DFT results

RPBE ΔSCF on r2SCAN+rVV10 geometries gives a surface W atom (bonded to 10 W, and to Mo and Cl of the adsorbate; level with the adsorbate-free surface's top heavy atom; one of 2 alike) beside the adsorbed product of the step MoOCl4 → MoOCl3* + Cl* on bare (110)-oriented tungsten surface (adsorbed at an areal density of 0.88/nm²) (remark: its lab check passed, but had no case like this; not fully relaxed in its magnetic state; the product may have lower forms) a core-level W 4f7/2 binding energy (from the Fermi level, calibrated to one measured line) of 31.09 eV and a core-level W 4f7/2 binding-energy shift (relative to the substrate's own line) of -0.30 eV.